With hybrid DFT (HSE06), we obtain for the (010) surface of LuH2O2Cl in P21/m (6.9 Å film) an electron affinity of 2.25 eV.
With hybrid DFT (HSE06), we obtain for the (100) surface of Cd5Se2Te3 in Imm2 (6.7 Å film) an electron affinity of 3.64 eV.
With HSE12, we obtain for a (101) slab of BrSbSr2 in I41/amd (17.5 Å thick layer) an electron affinity of 1.42 eV.
Calculations on a (110) slab of Cu2HgSe2SiTe2 in Fmm2 (5.9 Å thick layer) with DFT (LDA) yield an electron affinity of 5.13 eV.
Calculations on the (001) surface of Sc2MoO6 in P42/mnm (4.6 Å film) with hybrid DFT (HSE06) yield an electron affinity of 1.96 eV.
Calculations on a 2D sheet of Mo2STe3 in C2/m (1L) with DFT (LDA) (remark: doubtful) yield an electron affinity of 4.41 eV.
With hybrid DFT (HSE06), we obtain for a (001) slab of AgLuTe2 in P-421m (9.2 Å thick layer) an electron affinity of 3.30 eV.
With DFT (r2SCAN), we obtain for a (100) slab of F7Lu2Tl in Cmmm (13.7 Å thick layer) an electron affinity of 2.32 eV.
Calculations on a (11-20) slab of In5N3P2 in R3m (3.7 Å thick layer) with hybrid DFT (HSE06) yield an electron affinity of 3.66 eV.
Calculations on a 2D sheet of HfSSe in C2/m (3-layer) with rVV10 yield an electron affinity of 5.26 eV.
With DFT (LDA), we obtain for a (001) slab of InLiO6Si2 pyroxene (10.1 Å thick layer) an electron affinity of 4.72 eV.
Calculations on a (110) film of ZrPtZnIn (about 9 Å thick, with Al for the outermost In) with DFT (PBEsol) yield an electron affinity of 4.40 eV.
With DFT (PBEsol), we obtain for a (010) slab of AsNa2Tl in P21/m (9.1 Å thick layer) an electron affinity of 3.14 eV.
With DFT (PBEsol), we obtain for a (010) slab of AgCsSe4 in P212121 (8.9 Å thick layer) (remark: doubtful: the cell's symmetry or starting geometry may have kept it from a lower structure) an electron affinity of 3.80 eV.
With rMS-RPBEl, we obtain for a slab cut parallel to the (110) plane of O7Si2Yb2 (≈11 Å thick, O → Se substitution at the outermost O sites) (remark: 4f levels left out) an electron affinity of 2.61 eV.
Calculations on a (100) slab of Cd4MnS4Se in I-4 (4.6 Å thick layer) with hybrid DFT (HSE06) yield an electron affinity of 4.37 eV.
Calculations on a (100) slab of O3PbRb2 in Pnma (9.1 Å thick layer) with hybrid DFT (HSE06) yield an electron affinity of 3.20 eV.
With DFT (LDA), we obtain for the (11-20) surface of CsReCl6 in R-3 (4.7 Å film) an electron affinity of 6.01 eV.
Calculations on the (010) surface of Y2S3 in Pnma (3.8 Å film) with DFT (LDA) yield an electron affinity of 4.05 eV.
Calculations on a sheet of Sc2O2ClBr with hybrid DFT (HSE06) (remark: doubtful) yield an electron affinity of 3.39 eV.
Calculations on a (100) slab of SrTe2 in I4/mcm (10.4 Å thick layer) with N12-SX yield an electron affinity of 3.26 eV.
Calculations on a (100) slab of Pb4SSe3 in P21/m (8.6 Å thick layer) with DFT (PBEsol) yield an electron affinity of 3.61 eV.
Calculations on a (11-20) slab of C3SiTiW in P3m1 (4.7 Å thick layer) with hybrid DFT (HSE06) yield an electron affinity of 4.24 eV.
With MS2, we obtain for a (110) slab of Pb2SeTe in Pmn21 (12.6 Å thick layer) an electron affinity of 3.99 eV.